{"formula": "MoSi2-type Ti2Pd", "sg": "I4/mmm", "case": "La substituting for Ti, 25% La", "xc": "r2SCAN+SOC", "density of states within about 0.4 eV of the Fermi energy [states/eV per atom]": 1.123}
{"formula": "ZrNb₂V₃Ir₂", "sg": "C2", "xc": "DFT (PBEsol)", "calculated electronic band gap [eV]": 0.00}